Crystal & System & Method & Remark & E$_{ads}$ (negative for stable adsorption) [eV] \\
\hline
WCl$_5$ on α-quartz SiO$_2$(0001) with 9.7 geminal silanols per nm² & coverage 0.70 × 10¹⁴ cm⁻², molecular state & r2SCAN+rVV10 & this method missed its lab check & -0.99 \\